We ran PBE+D3(BJ) on NbSeTe (P-6m2) (P-6m2 order with 35% unlike pairs) and found that its relative energy vs. the P6̄m2 ordering with 30% heteroatomic pairs is -1.137 meV per atom.